First-principles data

At the PBEsol level, Li2CsICl2 [I-42m] shows an elastic constant C33 of 15.67 GPa, an elastic constant C44 of 6.69 GPa, a Poisson's ratio (Hill average) of 0.405, a longitudinal speed of sound in a polycrystal of 2.417 km/s, a transverse speed of sound in a polycrystal of 0.968 km/s and an elastic Debye temperature of 107.0 K.
At the SCAN level, CaHfPb2O6 [No. 99] shows an electron effective mass of 0.28 electron masses.